Simulation summary

La8Te3I8 in R-3m by r2SCAN => ρ 5.30 g/cm^3, formation energy with respect to competing phases 49 meV/atom, cohesion energy 4.14 eV/atom, electronic DOS g(EF) 0.44 per eV per atom
NaH2PO4 in Fdd2 by r2SCAN => ρ 2.52 g/cm^3, formation energy with respect to competing phases 6 meV/atom, cohesion energy 4.48 eV/atom [experiment: NaH2PO4 (P21/c): density 2.36 g/cm³]
VNiO3 in No. 9 by r2SCAN+U => ρ 5.31 g/cm^3
LiNiO2 in P21/c by r2SCAN+U => ρ 4.84 g/cm^3, formation energy with respect to competing phases 4 meV/atom [experiment: LiNiO2 (layered, R-3m): density 4.8 g/cm³ (theoretical (crystallographic) density)]
AlTi2N MAX phase by r2SCAN => ρ 4.35 g/cm^3, formation energy with respect to competing phases -41 meV/atom, cohesion energy 5.73 eV/atom, electronic DOS g(EF) 0.46 per eV per atom [experiment: density 4.3 g/cm³ (hexagonal H phase, calculated from lattice parameters)]
ZnNa2F4 in No. 55 by r2SCAN => ρ 3.73 g/cm^3, formation energy with respect to competing phases -5 meV/atom, cohesion energy 3.85 eV/atom
TaZr3Se6 in No. 182 by PBE => ρ 6.76 g/cm^3, formation energy with respect to competing phases 31 meV/atom, cohesion energy 5.45 eV/atom, electronic DOS g(EF) 0.46 per eV per atom
AgCs2As in No. 63 by PBE => ρ 4.85 g/cm^3, formation energy with respect to competing phases -39 meV/atom, cohesion energy 2.10 eV/atom
RhUGe in No. 62 by r2SCAN => ρ 12.06 g/cm^3, formation energy with respect to competing phases -62 meV/atom, cohesion energy 5.67 eV/atom, electronic DOS g(EF) 0.99 per eV per atom
MgTeO3 in R3c by r2SCAN+rVV10 => ρ 5.07 g/cm^3, formation energy with respect to competing phases 235 meV/atom, cohesion energy 4.30 eV/atom
LiMnF4 in P42/mmc by r2SCAN+U => ρ 1.57 g/cm^3, formation energy with respect to competing phases 192 meV/atom
YFe2O4 in R-3m by r2SCAN+rVV10 => ρ 5.12 g/cm^3, formation energy with respect to competing phases 74 meV/atom, cohesion energy 6.05 eV/atom, electronic DOS g(EF) 0.15 per eV per atom
Au3Cu in No. 59 by r2SCAN => ρ 16.81 g/cm^3, formation energy with respect to competing phases 17 meV/atom, cohesion energy 3.55 eV/atom, electronic DOS g(EF) 0.27 per eV per atom
Sr4OCl6 in P63mc by r2SCAN+rVV10 => ρ 3.48 g/cm^3, formation energy with respect to competing phases -50 meV/atom, cohesion energy 4.68 eV/atom [experiment: density 3.47 g/cm³ (hexagonal, X-ray density)]
ScLuS3 in No. 70, nonmagnetic calculation by r2SCAN => ρ 4.65 g/cm^3, cohesion energy 5.69 eV/atom
Si9C6N4 in No. 8 by PBE => ρ 3.11 g/cm^3, formation energy with respect to competing phases 35 meV/atom, cohesion energy 6.24 eV/atom
TaZr2C3 in No. 71 by PBE => ρ 8.96 g/cm^3, formation energy with respect to competing phases 10 meV/atom, cohesion energy 8.15 eV/atom, electronic DOS g(EF) 0.25 per eV per atom
InLu3C in No. 221 by r2SCAN => ρ 10.07 g/cm^3, formation energy with respect to competing phases -196 meV/atom, cohesion energy 5.31 eV/atom, electronic DOS g(EF) 0.07 per eV per atom
HgTcF6 in P4/m by r2SCAN => ρ 4.78 g/cm^3, formation energy with respect to competing phases 44 meV/atom, cohesion energy 3.57 eV/atom
CrN in No. 166 by PBE => ρ 6.78 g/cm^3, formation energy with respect to competing phases 57 meV/atom, cohesion energy 5.16 eV/atom, electronic DOS g(EF) 0.75 per eV per atom [experiment: CrN (B1, Fm-3m): density 6.1 g/cm³ (X-ray density); CrN (NaCl type, Fm-3m): cohesive energy 5.14 eV per atom]
Tl2MnCl5 in P4/mmm by r2SCAN+U => ρ 4.54 g/cm^3, formation energy with respect to competing phases 56 meV/atom
BaNb2O6 in P63/m by r2SCAN => ρ 4.94 g/cm^3, formation energy with respect to competing phases 9 meV/atom, cohesion energy 6.66 eV/atom [experiment: BaNb2O6 (phase not stated): density 5.44 g/cm³]
AlNiLiGe in No. 139 by r2SCAN => ρ 5.34 g/cm^3, cohesion energy 3.68 eV/atom, electronic DOS g(EF) 0.227 per eV per atom
Sc3Al(BO3)4 in R32 by PBE => ρ 3.16 g/cm^3, formation energy with respect to competing phases 179 meV/atom, cohesion energy 6.67 eV/atom